{"compound": "Y2TaNbO8", "space_group": "P1", "method": "PW91", "remark": "doubtful: it includes the strain energy of another functional's geometry", "ΔH_mix relative to YNbO4 (P21) and YTaO4 (P21) [meV atom⁻¹]": 0.777}